Calculations on a (123)-oriented surface of Tl₂Fe₃S₄ in Ibam (outermost layer 2 Fe, subsurface Fe, from the bulk band edges) with HSE06 yield an E_vac − E_VBM of 5.03 eV. With HSE06, we obtain for a (11-2)-oriented surface of Lu₅Ru₂O₁₂ in C2/m (outermost layer O, subsurface RuO₄, from the bulk band edges) an E_vac − E_VBM of 6.10 eV.